DFT results

According to r2SCAN on HSE06 geometries, a chromium-on-boron substitution in cubic boron nitride (charge -1, spin 2, about Cs symmetry, nucleus: B with 4 N at 1.51 to 1.58 Å, 2.61 Å from the atom with the most spin, mean of 2 alike) has a nuclear quadrupole coupling constant of ¹¹B of -0.45 MHz and a site spin magnetisation (Voronoi-cell integration) of 0.025 electrons.